Relaxed structures from a DFT study of the gas-phase oxidative addition Ir(CH2CHCH2)(CO)2 + SiH2Cl2 → Ir(CH2CHCH2)(SiH2Cl)Cl(CO)2

They can include metastable forms and fragments. Learned potentials proposed many of the starting structures.

A free molecule (5 C, 2 Cl, 7 H, 1 Ir, 2 O and 1 Si atoms, singlet), relaxed in ωB97X-D3(BJ):
18
pbc="F F F"
Ir -0.027 -0.692 0.057
C 0.958 0.281 -1.645
H 0.826 -0.455 -2.443
H 1.959 0.706 -1.534
C -0.143 1.077 -1.225
H 0.045 2.039 -0.735
C -1.438 0.504 -1.131
H -1.773 -0.219 -1.88
H -2.211 1.087 -0.624
C 1.499 -1.713 0.639
O 2.407 -2.322 0.939
C -1.354 -1.377 1.278
O -2.163 -1.771 1.967
Cl -0.55 -2.52 -1.501
Si 0.523 0.943 1.648
H 1.651 1.812 1.22
H 0.862 0.384 2.981
Cl -1.07 2.233 1.988
